Computed values

B3LYP-D4/C-PCM with 12 explicit outer waters predicts that [Bi(C2H5O7P2)(OH)(H2O)4]- (solvent: water) (pentagonal bipyramidal, singlet, ligand bound by 2 phosphoryl O, protonated at alcohol O and phosphoryl O; ligand, in any protonation state: 1-hydroxyethane-1,1-diphosphonate) has a Bi–O(ligand phosphoryl) bond distance (mean) of 2.305 Å, a mean bismuth–oxygen distance for coordinated OH⁻ of 2.204 Å, a ⟨r(Bi–OH2)⟩ of 2.701 Å, a number of H-bonds donated by the solute to the outer waters of 8 and a count of accepted hydrogen bonds from outer-sphere water of 12.